Calculated properties

| Compound | Space group | Case | Functional | Remark | Result |
|---|---|---|---|---|---|
| α-quartz SiO2 | P3221 | Al on Si's site next to As on Si's site, net spin 0 μB at charge 0 and 1 μB at charge -1 | hybrid DFT (HSE06) | one charge is never the lowest (negative U); such barriers missed their lab check, and real ones can be far lower | E_b,n (classical, CC diagram, q = 0 before capture) 0.01 eV; ΔE_b for e⁻ capture (Marcus), initial charge state 0 0.02 eV; classical thermal barrier for hole capture from the 1D configuration-coordinate model, starting charge state -1 1.54 eV; hole capture barrier from Marcus theory (initial charge state -1) 0.88 eV |
| zinc-blende GaAs | F-43m | interstitial Rh, net spin 2 μB at charge +1 and 1 μB at charge 0 | DFT (r2SCAN) | from an extrapolated curve; such barriers missed their lab check, and real ones can be far lower | classical thermal barrier for hole capture from the 1D configuration-coordinate model, starting charge state 0 0.18 eV |
| o-hafnium oxide | Pca2₁, No. 29 | C on the O site, 3-fold Hf-coordinated O site, mean distance 2.10 Å, total magnetic moment 1 μB for q = +1 and 0 μB for q = 0, metastable configuration for q = +1 | HISS | such barriers missed their lab check, and real ones can be far lower | E_b,n (classical, CC diagram, q = +1 before capture) 1.16 eV; ΔE_b for e⁻ capture (Marcus), initial charge state +1 0.86 eV; hole capture barrier from Marcus theory (initial charge state 0) 1.30 eV |
| rutile TiO2 | P42/mnm | Pd on Ti's site, net spin 1 μB at charge -1 and 2 μB at charge -2 | HISS | depends on the cell's size; the host also self-traps holes; from an extrapolated curve; such barriers missed their lab check, and real ones can be far lower | classical thermal barrier for hole capture from the 1D configuration-coordinate model, starting charge state -2 0.24 eV |
| zinc oxide | - | Te on the O site, net spin moment: 0 μB for charge +6, 1 μB for charge +5 | HISS | the same atoms are lower as another defect; it has rearranged away from the named sites; one charge is never the lowest (negative U); an unsure charge correction; one vibration describes it poorly; from an extrapolated curve; such barriers missed their lab check, and real ones can be far lower | E_b,n (classical, CC diagram, q = +6 before capture) 0.14 eV; ΔE_b for e⁻ capture (Marcus), initial charge state +6 0.07 eV; hole capture barrier from Marcus theory (initial charge state +5) 0.05 eV |
| 4H-SiC | P63mc | P on C's site next to P on Si's site, on the hexagonal site of C and the quasi-cubic site of Si, net spin 0 μB at charge +2 and 1 μB at charge +1 | hybrid DFT (HSE06) | one charge is never the lowest (negative U); the pair isn't bound at some charges; from an extrapolated curve; such barriers missed their lab check, and real ones can be far lower | E_b,n (classical, CC diagram, q = +2 before capture) 0.06 eV; ΔE_b for e⁻ capture (Marcus), initial charge state +2 0.00 eV; hole capture barrier from Marcus theory (initial charge state +1) 1.64 eV |
| aluminum nitride | - | complex of Si on the Al site and a vacancy on the N sublattice, N↑ − N↓ equivalent to 1 μB at q = -1 and 0 μB at q = -2, higher-lying local minimum at q = -2 | HISS | one charge is never the lowest (negative U); such barriers missed their lab check, and real ones can be far lower | E_b,n (classical, CC diagram, q = -1 before capture) 0.01 eV; ΔE_b for e⁻ capture (Marcus), initial charge state -1 0.01 eV |
| aluminum arsenide | - | Al-on-As antisite defect, net spin moment: 3 μB for charge +1, 2 μB for charge 0 | hybrid DFT (HSE06) | the carrier changes its orbital on the way; from an extrapolated curve; such barriers missed their lab check, and real ones can be far lower | E_b,n (classical, CC diagram, q = +1 before capture) 0.72 eV; classical thermal barrier for hole capture from the 1D configuration-coordinate model, starting charge state 0 0.25 eV |